{"formula": "Mg2GeS4", "sg": "Pnma", "xc": "derived from AMSET without the carriers' screening of phonons (r²SCAN's bands fitted to HSE06's, with spin-orbit coupling), and from the phonons' Boltzmann equation (r²SCAN+rVV10)", "peak p-type ZT at 300 K with the calculated lattice thermal conductivity": 0.0222}
{"formula": "Bi2OS2", "sg": "P4/nmm", "xc": "derived from AMSET without the carriers' screening of phonons (r²SCAN's bands fitted to HSE06's, with spin-orbit coupling), and from the phonons' Boltzmann equation (r²SCAN+rVV10)", "peak p-type ZT at 300 K with the calculated lattice thermal conductivity": 0.145}
{"formula": "Rb2SnP2", "sg": "Ibam", "xc": "derived from AMSET without the carriers' screening of phonons (r²SCAN's bands fitted to HSE06's, with spin-orbit coupling), and from the phonons' Boltzmann equation (r²SCAN+rVV10)", "peak p-type ZT at 300 K with the calculated lattice thermal conductivity": 0.0377}
{"formula": "Al4SnSb2Te", "sg": "I-42m", "xc": "derived from AMSET without the carriers' screening of phonons (r²SCAN's bands fitted to HSE06's, with spin-orbit coupling), and from the phonons' Boltzmann equation (r²SCAN+rVV10)", "peak p-type ZT at 300 K with the calculated lattice thermal conductivity": 0.0195}
{"formula": "SrGa2N2", "sg": "R-3m", "xc": "derived from AMSET without the carriers' screening of phonons (r²SCAN's bands fitted to HSE06's, with spin-orbit coupling), and from the phonons' Boltzmann equation (r²SCAN)", "peak p-type ZT at 300 K with the calculated lattice thermal conductivity": 0.0119}
{"formula": "MgIn2GeN4", "sg": "Pmn21", "case": "temperature: 300, bands: hse06, carriers: holes, doping: 19", "xc": "derived from AMSET without the carriers' screening of phonons (r²SCAN's bands fitted to HSE06's, with spin-orbit coupling), and from the phonons' Boltzmann equation (r²SCAN+rVV10)", "peak p-type ZT at 300 K with the calculated lattice thermal conductivity": 0.0060}
{"formula": "CuHg2AlTe4", "sg": "I-4", "case": "temperature: 300", "xc": "derived from AMSET without the carriers' screening of phonons (r²SCAN's bands fitted to HSE06's, with spin-orbit coupling), and from the phonons' Boltzmann equation (r²SCAN+rVV10)", "peak p-type ZT at 300 K with the calculated lattice thermal conductivity": 0.193}
{"formula": "AgCuCdSiS4", "sg": "I-4", "xc": "derived from AMSET without the carriers' screening of phonons (r²SCAN's bands fitted to HSE06's, with spin-orbit coupling), and from the phonons' Boltzmann equation (r²SCAN)", "peak p-type ZT at 300 K with the calculated lattice thermal conductivity": 0.151}
{"formula": "ThNiSn", "sg": "F-43m", "xc": "derived from AMSET without the carriers' screening of phonons (r²SCAN's bands fitted to HSE06's, with spin-orbit coupling), and from the phonons' Boltzmann equation (r²SCAN+rVV10)", "peak p-type ZT at 300 K with the calculated lattice thermal conductivity": 0.236}